Formula & System & Method & Remark & Result \\
\hline
Si-doped polar orthorhombic (Pca2_1) ZrO2 with Si on 3.12% of the cation sites and uncompensated vacancies on 1.56% of the O sites & no applied stress, one SQS realization with cell contents Zr31SiO63 & LDA & not checked against measurements & lattice constant a 5.210 Å; lattice constant b 5.001 Å; lattice constant c 5.000 Å \\
amorphous In-Ga-Zn oxide (In:Ga:Zn = 3:1:1) & In atom (bonded to 5 O at 2.09 to 2.25 Å), defect-free, quenched sample 3 & LAK on r2SCAN geometries & such values missed their lab check, which had only other elements; a learned potential made the glass & quadrupole coupling C_Q of ¹¹⁵In -189 MHz \\
the aqueous cleavage of the Si-C bond of Si(OH)3-CH=CH2 (a cluster model of a low-k film, as made or after a plasma) by acid hydrolysis with H3O⁺ & 3 further explicit waters, etchant at 1 mol/L, direct path with no adduct & r2SCAN-D4/SMD//B3LYP-D4 & this method missed its lab check; probably too high, as the hydronium must stay beside the bond & Gibbs energy of the reactant complex relative to the separated reactants (25 °C) 21.0 kJ/mol; Gibbs energy of the first transition state relative to the separated reactants (H transfer, 25 °C) 116.5 kJ/mol; Gibbs energy of the intermediate relative to the separated reactants (with the bond whole, 25 °C) 79.5 kJ/mol; Gibbs energy of the second transition state relative to the separated reactants (Si-O forms and Si-C breaks, 25 °C) 88.5 kJ/mol; Gibbs energy of the product complex relative to the separated reactants (25 °C) -61.2 kJ/mol \\
gas-phase reaction [GaCl2(SH)]2 → 2 GaCl2(SH) & - & a collision-limit estimate on r2SCAN-D4//PBE0-D3(BJ) & not checked against measurements & log10 of an upper bound on the high-pressure rate constant in s⁻¹ (200 °C) 6.3; log10 of an upper bound on the high-pressure rate constant in s⁻¹ (300 °C) 8.7; log10 of an upper bound on the high-pressure rate constant in s⁻¹ (400 °C) 10.4 \\
gaseous [(TaCl5)2]⁻ & doublet, anion of: tantalum pentachloride dimer & ωB97X-D3(BJ) & - & least positive Hirshfeld charge on one Ta atom 0.35 e; most positive Hirshfeld charge on one Ta atom 0.54 e; least positive Hirshfeld charge on one Cl atom -0.27 e; most positive Hirshfeld charge on one Cl atom -0.10 e; lowest Hirshfeld spin population on one Ta atom 0.01; highest Hirshfeld spin population on one Ta atom 0.76 \\
a-InGaZnO (In:Ga:Zn = 5:1:6) & In atom (neighbours O at 2.02, 2.06, 2.14, 2.17 and 2.19 Å; nearest metal Ga at 3.07 Å; 2.64 Å from the defect) at an O vacancy (charge +1; the missing O was bonded to 1 In, 1 Ga and 2 Zn; nearest metals Ga at 1.7 Å, Zn at 1.8 Å, Zn at 2.0 Å, In at 2.6 Å and Zn at 3.3 Å) & HSE06 on r2SCAN geometries & not checked against measurements; a learned potential made the glass; this method's Ga and In couplings were 30 to 70% too small in two measured radicals; the isotropic part lacks core polarization; this form is never the stable one in HSE06 & isotropic ¹¹⁵In hyperfine coupling -38.6 MHz; principal ¹¹⁵In hyperfine value (smallest in size) -32.0 MHz; principal ¹¹⁵In hyperfine value (middle in size) -40.9 MHz; principal ¹¹⁵In hyperfine value (largest in size) -42.9 MHz \\
splitting of chemisorbed SiBr2I into adsorbed SiBrI and a bromine adatom on Si-terminated Mo3Si(110) & - & rev-vdW-DF2 & not checked against measurements & reaction energy (each species adsorbed separately) 0.08 eV \\
alpha-quartz silica & C incorporated on the Si sublattice adjacent to Sn incorporated on the Si sublattice, charge 0, C1 symmetry, local vibrational mode: the 5th highest of 5, mostly of atoms other than the defect's C, in a phonon gap & r2SCAN & its lab check passed, but had no case like this; the structure may be metastable in r2SCAN; may lie within the host's longitudinal optical band & isotope shift of the harmonic wavenumber (¹³C in place of ¹²C at the defect's C) -2.3 cm-1 \\